crystal, functional, "O–H distance in the transition state, breaking bond [Å]", TS imaginary mode frequency with a frozen slab (absolute value) [cm^-1], transition-state net Bader charge of the adsorbate [e], ZPE(TS) − ZPE(reactant state) [eV]
the reaction CH3CH2OH* → CH3CH2O* + H* on Ir(111), rev-vdW-DF2, 1.45, 942, -0.15, -0.20